With r2SCAN+U, we obtain for trigonal Ba₃Cr₂NpO₉ [No. 164] an average net Bader charge per Ba atom of 1.58 e, an average net Bader charge per Cr atom of 1.87 e, an average net Bader charge per Np atom of 2.73 e and an average net Bader charge per O atom of -1.25 e. Calculations on orthorhombic Cr₃Mn₄V [No. 47] with r²SCAN yield a plasma frequency of 4.31 eV, an RMS Fermi velocity of 4.73 ×10⁵ m/s, an electrical resistivity times electron MFP of 13.5 ×10⁻¹⁶ Ω m², an ωp,min of 3.81 eV, a largest intraband plasma frequency of 5.08 eV and a resistivity–mean free path product along the best axis of 9.39 ×10⁻¹⁶ Ω m². With r2SCAN shifted to the HSE06 gap, we obtain for tetragonal ytterbium(II) borohydride [No. 84] a static refractive index n(0) of 1.78, an ε∞ of 3.18, a 589 nm refractive index of 1.84, a Δn (long-wavelength limit) of 0.033, a birefringence (λ = 589 nm) of 0.040 and an Abbe no. of 16. Calculations on monoclinic CoNa₂O₆Te [No. 9] with r2SCAN+U yield a Co-site Vzz of -14.2 ×10²¹ V/m², a cobalt electric field gradient (EFG) asymmetry parameter of 0.53, an unsigned quadrupole coupling constant (QCC) of Co of 144 MHz, a highest-frequency Co NQR line of 29.9 MHz, a Te-site Vzz of 5.22 ×10²¹ V/m² and a tellurium electric field gradient (EFG) asymmetry parameter of 0.20.